DFT results

Al3Fe2Si (space group Fd-3m, #227) was studied in r2SCAN+rVV10, where its formation energy equals -0.25 eV atom⁻¹.